Computed values

[r2SCAN+rVV10 on r2SCAN geometries] initially clean Al(110) surface with Br at a coverage of 4.4 × 10¹⁴ cm⁻², recoil ejection of Br from the surface, primary knock-on atom Br in the topmost position, 1 Br–Al bond to the slab, directed along the normal toward vacuum, 0.90 nm² cell, 0 K (remark: the same calculation in r2SCAN missed its lab check on differences between elements' cohesive energies): energy to remove a neutral Br atom to infinity without relaxation = 3.42 eV
[PBEsol on r2SCAN geometries] initially clean Cu(110) surface with N at a coverage of 11.2 × 10¹⁴ cm⁻², recoil ejection of N from the surface, outermost surface N, 4-fold coordinated to Cu, kicked straight out along the normal, lateral cell area 0.72 nm², 0 K (remark: the same calculation in r2SCAN missed its lab check on differences between elements' cohesive energies): energy to remove a neutral N atom to infinity without relaxation = 6.31 eV